[r2SCAN] Ni2Rh2Zn (C2/m): occupation n_3d per Ni atom = 8.8, centroid of the occupied Ni 3d PDOS (E_F = 0) = -2.04 eV, occupation n_4d per Rh atom = 8.4, centroid of the occupied Rh 4d PDOS (E_F = 0) = -2.80 eV, occupation n_3d per Zn atom = 10, centroid of the occupied Zn 3d PDOS (E_F = 0) = -7.23 eV
[r2SCAN] BBa2Pt6Si (No. 166): density of states at the Fermi level = 0.33 per eV per atom
[r2SCAN+rVV10 shifted to the HSE06 gap] C4H8Cl3MnN (No. 36): direct absorption onset at α = 1 μm⁻¹ = 5.37 eV, calculated absorption edge offset above E_g = 0.01 eV, direct absorption onset at α = 10 μm⁻¹ = 5.53 eV, direct-transition absorption coefficient α(589 nm) = 0.00 per μm, η_max of an ideal 0.5 μm thick solar cell (direct transitions only) = 0.0 %
[r2SCAN] AlMgPt (No. 189): real part of the dielectric function at 633 nm = -15, imaginary part of the dielectric constant at a wavelength of 633 nm = 22
[r2SCAN+rVV10] Ce2CuFrSe4 (No. 63): abs(m_spin) on Ce (SOC) = 1.01 Bohr magnetons
[r2SCAN+U] CoF5Li2 (No. 15): first-neighbor distance r(Co–F) = 1.84 angstrom, first-neighbor distance r(Li–F) = 1.90 angstrom
[r2SCAN shifted to the HSE06 gap] Br2F4NaSb (No. 84): refractive index perpendicular to the c axis at 589 nm = 1.68, refractive index n in the crystallographic c direction at λ = 589 nm = 1.54
[r2SCAN + SOC] AsI3S24 (No. 160): E_g (r2SCAN+SOC) = 2.22 eV [experiment: band gap 2.31 eV]
[r2SCAN] BaH2 (Pnma): bulk-to-shear modulus ratio = 1.72, v_l = 3.64 km s⁻¹, transverse sound velocity = 2.08 km s⁻¹, mean acoustic wave velocity = 2.32 km s⁻¹, Debye temperature θ_D = 261 K, amorphous limit of the lattice thermal conductivity = 0.62 W/(m K)
[r2SCAN+rVV10] Br2CsF (No. 123): mean atomic volume = 32.2 Å³/atom
[r2SCAN+rVV10] Ba2GaInN (No. 11): mean Bader effective charge Q_B of Ba = 1.28 e, mean Bader effective charge Q_B of In = -0.82 e, mean Bader effective charge Q_B of Ga = -0.04 e, mean Bader effective charge Q_B of N = -1.70 e
[r2SCAN] CoCuGa4Sc2 (No. 38): L* value = 78, CIELAB a* (+ red, − green) = 1, colour coordinate b* = 2, chroma in the CIE L*a*b* colour space = 2